| Formula | System | Functional | Remark | Adsorption energy for molecular (undissociated) adsorption, negative if favourable [eV] |
|---|---|---|---|---|
| clean ruthenium (0001) surface | tricarbonyl(2,3-dimethylbutadiene)ruthenium adsorbed on a full inhibitor layer of butanal (bound by butanal → C4H7O* + ½ H2; 3.8 per nm²), 1.57 nm² of surface per supercell | r2SCAN+rVV10 | not checked against measurements | -0.61 |
| a-Si3N4 with an areal density of 4.3 per nm² for NH2 and 4.3 per nm² for NH | Mo(CO)6 adsorbed on a full inhibitor layer of acetic acid (bound by AcOH + NH2* → C2H3O2* + NH3; 4.3 per nm²), 1.16 nm² of surface per supercell | ωB97M-V//r2SCAN+rVV10 | not checked against measurements; one patch of a glass that a learned potential made; the slab has a lower form | -0.68 |
| bare W(110) | tricarbonyl(trimethylenemethane)ruthenium adsorbed on a full inhibitor layer of butanethiol (bound by BuSH → C4H9* + S* + ½ H2; 2.7 per nm²), less one molecule per cell,, 1.48 nm² cell | r2SCAN+rVV10 | not checked against measurements; the inhibitors move aside, over an unknown barrier | -4.01 |
| a-HfO2 (6.7 OH/nm²) | tetrakis(dimethylamido)hafnium adsorbed on a full inhibitor layer of trimethoxy(phenyl)silane (bound by SiPh(OMe)3 + H* → SiC8H11O2* + CH4O; 2.5 per nm²), less one molecule per cell,, 1.19 nm² of surface per supercell | HSE06-D3(BJ)//r2SCAN+rVV10 | not checked against measurements; one patch of a glass that a learned potential made; the reference layer relaxed to a lower form | -1.05 |
| hydroxylated m-ZrO2(-111) slab carrying 4.5 bridging OH per nm² | tetrakis(dimethylamido)hafnium adsorbed on a full inhibitor layer of (dimethylamino)trimethylsilane (bound by SiMe3(NMe2) + H* → SiC3H9* + C2H7N; 3.0 per nm²), less one molecule per cell,, 1.33 nm² of surface per supercell | r2SCAN+rVV10 | not checked against measurements; includes a rearrangement of the surface | -0.87 |
| bare C54-TiSi2(001) | tetrakis(dimethylamido)hafnium adsorbed, 1.57 nm² cell | r2SCAN+rVV10 | not checked against measurements; the slab has a lower form | -3.48 |
| bare Mo(110) | HfCl4 adsorbed on a full inhibitor layer of butanethiol (bound by BuSH → C4H9S* + ½ H2; 5.9 per nm²), 1.54 nm² cell | r2SCAN+rVV10 | not checked against measurements | -0.35 |
| clean copper (111) surface | dichlorobis(cyclopentadienyl)hafnium adsorbed on a full inhibitor layer of butanethiol (bound by BuSH → C4H9S* + ½ H2; 6.1 per nm²), 1.48 nm² of surface per supercell | optB88-vdW//r2SCAN+rVV10 | not checked against measurements | -0.65 |
| clean cobalt (0001) surface | MoO2Cl2 adsorbed on a full inhibitor layer of acetic acid (bound by AcOH → C2H3O2* + ½ H2; 6.8 per nm²), 1.47 nm² of surface per supercell | optB88-vdW//r2SCAN+rVV10 | not checked against measurements; the adsorbed precursor is ionized, so this holds only at about one per cell | -0.74 |
| methyl-terminated amorphous SiO2 with residual OH (2.8 Si-CH3 and 1.4 OH per nm²), a model of SiOCH | RuO4 adsorbed on a full inhibitor layer of butylphosphonic acid (bound by BuPO3H2 + OH* → PC4H10O3* + H2O; 0.7 per nm²), 1.45 nm² of surface per supercell | HSE06-D3(BJ)//r2SCAN+rVV10 | not checked against measurements; one patch of a glass that a learned potential made; the slab may have a lower form | -0.48 |
| a-Al2O3 (7.2 OH/nm²) | B2H6 adsorbed, 1.11 nm² of surface per supercell | HSE06-D3(BJ)//r2SCAN+rVV10 | not checked against measurements; includes a surface proton's move; one patch of a glass that a learned potential made; the slab has a lower form | -0.57 |
| (110)-oriented silicon terminated with one hydrogen per topmost surface atom | methylsilane adsorbed, 1.25 nm² of surface per supercell | rev-vdW-DF2//r2SCAN+rVV10 | not checked against measurements | -0.21 |